Computed values

Compound; Case; Functional; Remark; SAM formation energy per molecule vs the unfunctionalized surface and gas-phase precursor (negative if exothermic) [eV]; Areal reaction energy ΔE/A (uncoated surface and gas as reference, ΔE < 0 favorable) [eV/nm²]
bare Cu(100); ordered monolayer of the thiol C18H38S (R-SH → RS* + ½ H2, R = octadecyl), 4.51 molecules per nm², 2 per cell; rev-vdW-DF2; "not checked against measurements; without the metal adatoms that real thiolates bind"; -2.89; -13.0